Task: estimate the GGA-PBEsol result for GaB4N4P (No. 160) (remark: without LO-TO splitting).
Answer: highest optical phonon frequency at Γ 1116 cm-1

Task: estimate the GGA-PBEsol result for the calcium sulfide CaS2 (No. 15) (remark: doubtful).
Answer: average electron effective mass 0.25 m_e